Formula & Space group & Functional & Remark & Highest optical phonon frequency at Γ [cm-1] \\
\hline
LaTaGe & P4/nmm & PBEsol & without LO-TO splitting & 220 \\